compound & symmetry & case & method & theoretical minimum direct band gap [eV] \\
\hline
Cs2AlGaS4 & C2 & +2.4% biaxial strain in the (001) plane & rev-vdW-DF2 & 2.941 \\
TlAsI4 & Cmmm & - & PBE0@PBE & 1.591 \\